Task: estimate the r²SCAN shifted to the HSE06 gap result for K2Pa2O5F2 (I4/mmm).
Answer: static index of refraction (electronic only) 1.74, high-frequency dielectric constant ε∞ 3.03, index of refraction at 589 nm 1.77, optical birefringence (λ → ∞) 0.080, birefringence at a wavelength of 589 nm 0.087 and Abbe no. 36

Task: estimate the r²SCAN+rVV10 result for SrLaCu2 (R3m).
Answer: ρλ figure of merit along the worst transport axis 38.7 ×10⁻¹⁶ Ω m²